First-principles data

Compound  Space group  Case  Functional  Remark  Result
BaZn2Si2O7  Cmcm  -  r2SCAN+rVV10  -  ΔHf -2.72 eV atom⁻¹
rock salt YSb  -  -  HSE06  -  computed band-gap energy 0.00 eV
NbS  #187  V(S)[0]  r²SCAN  -  ΔM_tot per vacancy 0.00 μ_B
PbMgCdO4  #91  -  r2SCAN+rVV10  -  crystal density 7.29 g/cm³; energy relative to competing phases 7 meV/atom; cohesive energy 4.22 eV atom⁻¹
BaTiTeO6  #163  -  r²SCAN  -  ΔHf -2.48 eV atom⁻¹
Mn3Pd5  #65  -  r²SCAN  -  average formation energy E_f for a vacancy set 1.43 eV
Ba4ZrO6  R-3c  -  HSE06  -  computed smallest direct gap 4.58 eV; computed Eg^SOC 4.57 eV
Zn3CrN4  #31  -  r²SCAN  -  ΔHf -0.27 eV atom⁻¹
La2MgSi2 (301)  #127  -  r²SCAN  -  surface energy σ 1.14 J/m^2
rhombohedral PbNb2O6  #160  -  G0W0 with spin-orbit coupling  -  computed band-gap energy 4.21 eV
orthorhombic Ag2CrO4  -  -  derived from a search for surface states (r2SCAN)  may differ on a face or cut of like energy  surface-to-bulk band gap ratio (semilocal DFT) 80 %
InB3O6 (010)  #72  -  r²SCAN  -  surface energy σ 0.57 J/m^2